Computed values

With r²SCAN, we obtain for the (011) surface plane of MoN [Pnma] (slab: large) a CO adsorption energy using the regularized-restored SCAN (r²SCAN) functional of -1.25 eV.
With r²SCAN, we obtain for the (010) surface of NaYSiO4 [Pnma] a CO adsorption energy using the regularized-restored SCAN (r²SCAN) functional of -0.52 eV, a H2O adsorption energy using the regularized-restored SCAN (r²SCAN) functional of -1.44 eV and a r²SCAN relative adsorption energy ΔΔE_ads(CO − H2O) of 0.92 eV.
Calculations on Zr3Ga2N2 [R-3m] (slab: large) with r²SCAN (remark: −2.59 eV on another face) yield a CO adsorption energy using the regularized-restored SCAN (r²SCAN) functional of -0.59 eV.
With r²SCAN, we obtain for the (100) surface plane of ReCu2Cl6 [Pnn2] (slab: large) a CO adsorption energy using the regularized-restored SCAN (r²SCAN) functional of -0.83 eV.